formula & case & method & remark & fraction of the VBM state localized on layer 6 from the bottom [%] & K-point conduction-band minimum (CBM) measured from the upper-surface vacuum level [eV] & layer-resolved CBM weight (layer 1, numbered bottom to top) [%] & layer-resolved CBM weight (layer 2, numbered bottom to top) [%] & layer-resolved CBM weight (layer 3, numbered bottom to top) [%] & layer-resolved CBM weight (layer 4, numbered bottom to top) [%] \\
\hline
6-layer stack of WS$_{2}$ in AbA CaC AbA CaC AbA BcB stacking & site order: bottom to top, uppercase = anion & HSE06 on r2SCAN+rVV10 geometries & not checked against measurements & 6 & -3.900 & 0.00 & 50 & 0.00 & 50 \\